Q: What does rev-vdW-DF2//r²SCAN+rVV10 give for the etch step (*O)2TiF2 + HF(g) + H2O(g) → (*O)TiF3 + *OH + H2O(g) (HF breaking the Ti-O back bond, with H2O as the proton's relay; once the site has reacted with 1 HF; Ti in place of the reacting Si atom; the site also has a dative bond to *OH) on single-silanol-terminated (101) surface of α-cristobalite SiO2 with a hydroxyl density of 4.9 nm⁻² (computational cell spanning 1.63 nm² in the surface plane) (remark: not checked against measurements; other bonds change too)?
A: The reaction energy (from the separated reactants to the separated products, at the best site found) is -0.48 eV.

Task: estimate the optB88-vdW//r²SCAN+rVV10 result for the reaction NH2* + BuSH → SBu* + NH3 (BuSH = butanethiol) on amorphous Si2N2O with 1.7 NH2, 3.4 OH and 3.4 NH per nm² (1.18 nm² cell) (remark: not checked against measurements; its edge-sharing tetrahedra may be unusually reactive; one patch of a glass that a learned potential made; the gaseous product is hardly bound there; the slab has a lower form).
Answer: reaction energy (from the separated reactants to the adsorbed products) -0.44 eV

Q: What does RPBE//rev-vdW-DF2 give for C2H2* → CHC* + H* on Cu(111) (remark: not checked against measurements)?
A: The reaction energy (each species adsorbed separately) is 0.69 eV.

Task: estimate the optB88-vdW//rev-vdW-DF2 result for the Langmuir–Hinshelwood reaction of H2O* with O* giving 2 OH* on Al/Rh-terminated RhAl(110) (remark: not checked against measurements).
Answer: reaction energy (each species adsorbed separately) -0.24 eV

Task: estimate the rev-vdW-DF2 result for the reaction Mo(N(CH3)2)* + H* → Mo* + HN(CH3)2* on Mo(111) (remark: this method puts whole depositions too far uphill).
Answer: reaction energy (each species adsorbed separately) 0.84 eV

Task: estimate the r²SCAN+rVV10//rev-vdW-DF2 result for CHOH* dissociation to CH* + OH* on Al3Ta(110)-Al (remark: not checked against measurements).
Answer: reaction energy (each species adsorbed separately) -1.85 eV

Task: estimate the r²SCAN+rVV10//rev-vdW-DF2 result for B–N bond cleavage in adsorbed BN, leaving B* and N*, on CoSi(100) with mixed Co/Si termination (remark: not checked against measurements; the energy of spin polarization is rev-vdW-DF2's; the slab's lower magnetic state isn't used).
Answer: reaction energy (each species adsorbed separately) 1.27 eV

Q: What does optB88-vdW//rev-vdW-DF2 give for CH3C(CH2)(CH3)NH2* → CH3C(CH)(CH3)NH2* + H* on Ir(111) (remark: not checked against measurements)?
A: The reaction energy (each species adsorbed separately) is -0.17 eV.